Computed values

Zn12 Zr1 [I4/mmm] / r2SCAN / reflectivity at 450 nm 63 % / reflectivity at 550 nm 59 % / reflectivity at 633 nm 54 % / reflectivity at 650 nm 55 %